Calculated properties

r2SCAN+D3(BJ)-ATM predicts that C [R3̄, no. 148] (remark: doubtful: it includes the strain energy of another functional's geometry) has an energy relative to the diamond structure of 862.3 meV/atom.